Simulation summary

formula; symmetry; functional; mixing enthalpy with respect to F-43m AlP and F-43m AlAs [meV/atom]
ordered AlAs0.5P0.5; P-4m2; DFT (r2SCAN); 6.964